Simulation summary

slab model of the orthorhombic Pca21 Hf0.5Zr0.5O2 (001) surface (free-standing, 6 cation layers), P ∥ c, Hf/Zr layer-ordered, 1×2 supercell, passivated by 2 OH⁻ on the +P face and 2 H⁺ on the −P face, 2 Ga_Hf + 1 V_O per 53 Å², dopants in the central layers; one-shot HSE06 on r²SCAN+rVV10 orbitals and geometries (remark: not checked against measurements; the doped film is only metastable; includes a lasting rearrangement of the host; includes a rearrangement of a face); energy of solution per Ga ion, β-Ga2O3 taken up, monoclinic HfO2 given off: 0.602 eV per Ga